[transition-state theory on RPBE//r2SCAN+rVV10] a-SiO2 (4.1 OH/nm²), reaction O-H* + O-SiMe(OMe)2* → (O)2SiMe(OMe)* + MeOH (later ligand exchange; following O-H* + SiMe(OMe)3 → O-SiMe(OMe)2* + MeOH; the grafted Si is bonded to one O of the surface), in-plane supercell area of 1.45 nm² (remark: r2SCAN+rVV10 missed its lab check on barriers; one patch of a glass that a learned potential made): log₁₀ k at 100 °C (barrier crossing, k in s⁻¹) = -6.9, log₁₀ k at 200 °C (barrier crossing, k in s⁻¹) = -3.0, log₁₀ k at 300 °C (barrier crossing, k in s⁻¹) = -0.5, log₁₀ k at 400 °C (barrier crossing, k in s⁻¹) = 1.2
[HSE06] o-HfO2 (Pca21), C substituting for O next to C substituting for O, charge -1, spin 1/2, on the O site with 4 Hf at a mean 2.18 Å and the O site with 4 Hf at a mean 2.18 Å, about C1 symmetry, nucleus: Hf with 6 O at 2.05 to 2.27 Å and 1 C at 2.33 Å, 3.56 Å from the atom with the most spin (remark: the electron may be partly the host's own): spin-up minus spin-down electron count in the atom's Voronoi cell = 0.053 electrons, s-orbital spin population in the atom's PAW sphere = 0.002 electrons, integrated p spin density inside the atomic PAW sphere = 0.002 electrons, d-projected spin magnetization within the atom's PAW sphere = 0.041 electrons
[r2SCAN+rVV10] hydroxylated Al2O3(0001) of the α phase, with 15.3 bridging OH groups per nm², reaction O-H* + O-Y(OH)2* → (O)2Y(OH)* + H2O (condensation; following O-H* + YCp3 → O-Y(C5H5)2* + CpH and then O-Y(C5H5)2* + H2O → O-Y(C5H5)(OH)* + CpH and then O-Y(C5H5)(OH)* + H2O → O-Y(OH)2* + CpH; the grafted Y is bonded to one O and two OH of the surface), in-plane supercell area of 1.37 nm²: ZPE correction to the forward activation energy = -0.06 eV, zero-point correction to the reaction energy to the separated products = -0.08 eV
[r2SCAN+rVV10] BCl3 adsorbed on GaN(0001), with three F for every four top Ga atoms, coverage 0.95 per nm², intact (remark: the slab has an unscreened polarization field; a bond of the surface opens): shortest Cl-Ga bond length between adsorbate and surface = 2.36 Å, shortest B-F bond length between adsorbate and surface = 1.41 Å, largest change in boron-chlorine bond length on adsorption = 0.193 Å